First-principles data

crystal & system & method & remark & ¹⁷O quadrupolar coupling constant C_Q [MHz] & quadrupolar asymmetry \\
\hline
InGaZnO4 (amorphous) & O atom (of a hydroxyl; neighbours Ga at 2.09 Å (which has 5 O), In at 2.11 Å (5 O), Zn at 2.23 Å (5 O); H at 0.991 Å; 0.99 Å from the defect) at interstitial H (charge +1; as a hydroxyl; nearest metals In at 2.5 Å, Ga at 2.6 Å, Ga at 2.7 Å, Zn at 2.7 Å and In at 3.0 Å) & LAK on r²SCAN geometries & such values missed their lab check; a learned potential made the glass & -4.97 & 0.75 \\